DFT results

rev-vdW-DF2 predicts that CH3C(O)2CHC(CH3)O(a) → CH3C(O)2CHC(CH2)O(a) + H(a) on the Ru(10-11) facet has a transition-state C–H bond length for the bond being broken of 1.45 angstrom, an abs(ν_imag) at the TS, rigid slab of 798 1/cm, a net QTAIM charge on the adsorbate in the transition state of -1.50 e and a change in forward activation energy on including zero-point energy of -0.14 eV.